Task: estimate the r2SCAN meta-GGA result for an iron atom occupying a phosphorus lattice site in Mg$_2$PN$_3$ (#36) (substituted fraction x = 1/6).
Answer: lattice constant a 9.720 Å, lattice constant b 5.640 Å, lattice constant c 4.813 Å, mean distance from the doped site to its 4 nearest neighbours 1.788 Å and change in volume per atom 1.974 %

Q: What does MS1 give for a neutral S vacancy in Pb7S6Se (R-3) (28-atom cell)?
A: The computed widest gap near the Fermi level is 0.462 eV and the computed gap between filled and empty levels is 0.462 eV.